{"formula": "hafnium oxide", "sg": "Pca21, orthorhombic", "case": "oxygen-site carbon (C_O), charge +3, spin 1/2, on the O site with 4 Hf at a mean 2.18 Å, about C1 symmetry, nucleus: O with 4 Hf at 2.11 to 2.33 Å, 2.71 Å from the atom with the most spin", "xc": "r2SCAN on HSE06 geometries", "remark": "the electron may be partly the host's own; in a test radical the isotropic part was over 25% off the all-electron value", "¹⁷O isotropic hyperfine coupling constant [MHz]": -22.2, "oxygen-17 anisotropic hyperfine constant b, defined by A∥ = a + 2b [MHz]": -6.01}